HSE06 on r2SCAN geometries predicts that the recoil ejection of Hf from the surface of non-crystalline HfO2 carrying OH at 6.7 nm⁻² (Hf sitting 4.27 Å below the top atom, 7-fold coordinated to substrate O, kicked straight out along the normal, lateral cell area 1.19 nm², 0 K) (remark: not checked against measurements; a learned potential made the glass) has an energy cost of removing a neutral hafnium atom with all atomic positions fixed of 24.68 eV.
r2SCAN on HSE06 geometries gives the hydrogen interstitial adjacent to vanadium substituting for silicon in 4H-silicon carbide (P6_3mc, No. 186) (4H polytype, charge +1, spin 1/2, on the quasi-cubic site of Si, about C1 symmetry, nucleus: C with 3 Si at 1.87 to 1.91 Å and 1 V at 1.89 Å, 1.89 Å from the atom with the most spin) a net spin within the atom's Voronoi cell of -0.039 electrons.
HSE06 ΔSCF on r2SCAN+rVV10 geometries predicts that a Si atom (bonded to 2 N and 2 C) of intact adsorbed SiMe2(NMe2)2 on bare Cu2O(111) (coverage 0.81 per nm²) (remark: not checked against measurements; another termination may be more stable; the surface is metastable, as it has a lower form) has a Si 2p3/2 core-level shift relative to Si bonded to 2 N and 2 C in gas-phase SiMe2(NMe2)2 of 0.72 eV.
ωB97M-V/SMD//B3LYP-D4 gives the first transition state in the aqueous oxidation of the Ge-Ge bond of Ge(GeH3)(OH)F-GeH3 (a cluster model of germanium) by peracetic acid (3 further explicit waters, etchant at 1 mol/L, multistep oxidation; at this point: Ge-O forms and 3 H transfers) a WBI of the Ge–Ge bond to the leaving group of 0.93, a charge of the central Ge in Knizia's intrinsic atomic orbital scheme of 0.94 e, a charge of the departing Ge atom in the intrinsic atomic orbital basis of 0.26 e and a forming-bond Ge–O Wiberg index of 0.21.
rev-vdW-DF2//r2SCAN+rVV10 predicts that the removal of one surface atom as AlCl3(g) on AlN(10-10):NH2,H (one NH2 per top Al, one H per top N) + 8.6 HCl nm⁻² (surface unit cell of 0.93 nm²) (remark: not checked against measurements; a rebuilt layer, which a real surface needn't reach; an upper bound) has a ΔE_removal at the most favorable site found, with any ligands drawn from the surface of 3.50 eV.
r2SCAN gives Zr-substituted R3m InGaZnO4 (In-site fraction 4%, dopant density 4.9×10²⁰ cm⁻³) (Ga/Zn layer-ordered crystal, periodic neutral dopants, pristine r2SCAN cell, no SOC) (remark: the same calculation in HSE06 missed its lab check) a theoretical shift in band-gap energy when the undoped host is given as many electrons, balanced by a uniform positive background charge of -0.001 eV, a blue shift of the absorption edge of the undoped host at the same electron concentration in jellium of 0.795 eV, an optical effective mass of the undoped host with the same number of electrons added in a jellium background of 0.354 m_0 and a bare plasma frequency ωp of the dopant-free host with equally many electrons in jellium of 1.38 eV.
r2SCAN+rVV10 predicts that wurtzite Al0.67Sc0.33N in which Hf replaces 8.33% of the cations and C replaces 8.33% of the anions (fully relaxed, single Al28Sc16Hf4C4N44 SQS) (remark: this method missed its lab check) has a squared thickness-mode coupling factor k_t² of 25.8 %.
r2SCAN+rVV10 predicts that the reaction Hf-O + HCl → Hf-Cl + H-O of one molecule with one Hf-O bond in glassy Hf2Si2O5N2 (a single typical 1.97 Å bond between the attacked Hf (bound to 4 O, 2 N) and the leaving O (bound to 2 Hf, bond angle 132°)) (remark: this method missed its lab check on reaction energies; a learned potential made the glass; other bonds change too; the search is unsure in glasses with a metal; the molecule falls apart with no barrier; the attacked bond doesn't fully break) has a reaction Gibbs energy at 25 °C and 1 bar partial pressure of each gas of 0.93 eV, a reaction Gibbs energy at 400 °C and 1 bar partial pressure of each gas of 1.55 eV and a reaction Gibbs energy at 900 °C and 1 bar partial pressure of each gas of 2.35 eV.
HSE06 predicts that Ag on Zn's site next to In on Zn's site in wurtzite ZnO (P63mc) (charge +1, spin 1/2, about C1 symmetry, nucleus: In with 4 O at 2.01 to 2.06 Å, part of the defect, 3.55 Å from the atom with the most spin) (remark: rough, as it's sensitive to the k-mesh; the isotropic part lacks core polarization) has a ¹¹⁵In isotropic hyperfine constant of -4.12 MHz and a b(¹¹⁵In) (A∥ = a + 2b) of -0.25 MHz.
HSE06 predicts that a missing oxygen atom adjacent to aluminum substituting for titanium in tetragonal STO (charge +2, spin 1/2, on the O site with 4 Sr and 2 Ti at a mean 2.49 Å, about C1 symmetry, nucleus: O with 1 Al at 1.85 Å, 1 Ti at 1.93 Å and 3 Sr at 2.74 to 2.85 Å, 2.64 Å from the atom with the most spin, mean of 2 alike) (remark: some of the distortion may be the host's own) has a ¹⁷O HFC principal value Aii (lowest in magnitude) of 1.43 MHz, an intermediate-magnitude principal value of the ¹⁷O hyperfine tensor of 1.69 MHz, a largest-magnitude principal value of the ¹⁷O hyperfine tensor of -6.01 MHz and an A_iso^core(¹⁷O) of 2.03 MHz.
r2SCAN gives an O atom (neighbours Ga at 1.84 Å (which has 4 O), Ga at 1.95 Å (5 O), Ga at 2.06 Å (5 O); 3.13 Å from the defect) at an O vacancy (charge 0; the missing O was bonded to 1 In, 1 Ga and 1 Zn; nearest metals Ga at 1.5 Å, In at 1.6 Å, Zn at 2.2 Å, Ga at 3.3 Å and Ga at 3.6 Å) in non-crystalline In–Ga–Zn oxide with [In]:[Ga]:[Zn] = 1:4:1 (remark: such values missed their lab check; a learned potential made the glass) a ¹⁷O quadrupole coupling C_Q (eQV_zz/h) of 4.43 MHz and an asymmetry parameter η of the electric field gradient tensor of 0.29.
transition-state theory on r2SCAN+rVV10 predicts that a single Cl adatom on the Au(100) surface (remark: this method missed its lab check on barriers; only a scale, as the barrier is under 3 kT) has a rate constant k_hop(250 °C) per path, easiest direction of 1.5e+11 s⁻¹ and a rate constant k_hop(400 °C) per path, easiest direction of 3e+11 s⁻¹.
TASK on r2SCAN+rVV10 geometries predicts that (001)-oriented polar orthorhombic Hf0.5Zr0.5O2 (space group Pca2_1) between short-circuited oxygen-terminated RuO2(100) electrodes (8 cation planes thick, ordered alloy, rutile RuO2 strained to fit the film, abrupt single-domain model, polarization counted from cubic fluorite, with 1/2 N added for each outermost cation at its top interface, polarized toward the top interface) (remark: not checked against measurements; sensitive to spin) has an out-of-plane E-field in the film (negative if depolarizing) of -2.2 MV/cm.
PBEsol on r2SCAN geometries predicts that palladium interstitial in amorphous ZrB2 (relaxed from the largest voids, site-averaged) (remark: the same calculation in r2SCAN missed its lab check; a learned potential made the glass; single hops understate the barrier to diffusion) has a min Em (single hop) of 2.28 eV and a solution energy at the saddle point of the lowest-barrier hop, relative to bulk Pd of 1.68 eV.
rev-vdW-DF2 predicts that a B monomer on the bare TiN(111) surface with Ti termination (remark: the program warned about an electronic state) has a minimum adatom–Ti distance at the TS of the lowest-barrier hop of 2.11 angstrom, a transition-state height above the clean surface's topmost atom, for the lowest-barrier hop of 1.42 angstrom, an atoms-in-molecules (AIM) charge at the saddle point of the minimum-barrier hop of -1.10 e and an unsigned Hirshfeld spin moment of the adatom in the transition state for the easiest hop of 0.15 Bohr magnetons.
PBEsol ΔSCF on r2SCAN+rVV10 geometries predicts that a C atom (in C4H12N, which has no bond to the surface; bonded to 2 H, N and C; one of 2 alike) of reacted HNEt2 (turned into C4H12N (with H from the slab, with no bond to the surface)) on α-SiO2(0001) (quartz) with 9.7 geminal Si–OH groups per nm² (coverage = 0.70/nm2) (remark: its lab check passed, but had no case like this; other products may be lower) has a C 1s binding energy (referenced to the vacuum level of the adsorbate-free surface, calibrated to one measured line) of 292.41 eV.
r2SCAN molecular dynamics predicts that a lattice Sb atom given an initial recoil energy in aluminum antimonide (F-43m, No. 216) (E_recoil = 24.8 eV, single run, T = 0 K, N = 144 atoms, CN = 4 (Al), PKA direction [-0.08 -1 -0.75], 33° off the PKA→Al bond vector, impact parameter b = 0.7 Å to Sb 4.3 Å ahead) has a time of maximum E_pot of 231.4 fs, a PKA displacement at the potential energy maximum of 3.31 angstrom, a d_min(Al–Al) reached in the cell of 2.09 angstrom, a d_min(Al–Sb) reached in the cell of 2.06 angstrom and a d_min(Sb–Sb) reached in the cell of 2.09 angstrom.
RPBE//r2SCAN+rVV10 predicts that rearranged NH2/NH-terminated amorphous Si3N4 after adsorption of 1.7 HF/nm² (surface unit cell of 1.16 nm²) (remark: a rebuilt layer, which a real surface needn't reach; one patch of a glass that a learned potential made; the starting surface has a lower form) has a vacuum potential energy step change from the unmodified surface, relative to the deep-slab potential of -0.38 eV.
r2SCAN ΔSCF on HSE06 geometries gives an O atom (bonded to 3 Hf at 2.03 to 2.12 Å; 2.4 Å from the defect's centre; 3.2 Å into the amorphous HfO2 from the interface) at an O vacancy (charge 0; 5.5 Å into the amorphous HfO2 from the interface) in a stack of amorphous HfO2 on amorphous In3GaZn2O8 (remark: atoms' shifts narrowly missed their lab check; one small model of the interface) an O 1s core-level shift (CLS) referenced to the same atom in the defect-free cell of 0.05 eV.
r2SCAN+rVV10 predicts that the reaction O-H* + TaCl5 → O-TaCl4* + HCl (first ligand exchange) on hydroxylated monoclinic ZrO2 (001) with a bridging OH density of 7.5 nm⁻² (1.07 nm² surface cell) has a vacuum-aligned highest occupied eigenvalue of the initial slab of -7.10 eV, a lowest unoccupied energy level of the starting slab with respect to vacuum of -2.71 eV, an E_HOMO − E_vac of the slab after the reaction step with any gaseous product removed of -7.62 eV and an energy of the slab's lowest unoccupied state relative to the vacuum level after reaction and removal of any gas-phase product of -4.09 eV.
HSE06-D3//r2SCAN+rVV10 gives the TaCl5/Si0.5Ge0.5(100) adsorption system, clean p(2×2) substrate with buckled dimers (non-dissociative adsorption, θ = 0.82 nm⁻²) (remark: the same calculation in r2SCAN+rVV10 missed its lab check; partly dissociated, with a bond stretched by over 18%; one random arrangement of the alloy) an adsorbate binding energy Eb (more negative = stronger binding) of -2.30 eV.
optB86b-vdW on r2SCAN geometries gives beryllium substituting for carbon in Ti2AlC (P6_3/mmc, No. 194) (remark: not checked against measurements) a Be impurity formation energy, referenced to bulk Be and diamond of 4.31 eV.
PBEsol predicts that S diffusion along the Σ5 (310)[001] symmetric tilt grain boundary in bcc Mo (remark: the same calculation in r2SCAN missed its lab check) has a S interstitial(cy) migration barrier along [001] of 1.23 eV and a S interstitial(cy) migration barrier along [1-30] of 1.23 eV.
r2SCAN+rVV10 on rev-vdW-DF2 geometries gives an ordered monolayer of the thiol C11H24S (R-SH → RS* + ½ H2, R = undecyl) on pristine Ni(111) (remark: this kind of calculation missed its lab check) a SAM packing density with the lowest energy per adsorbate (3.85 vs 4.81 vs 5.5) of 5.50 molecules/nm².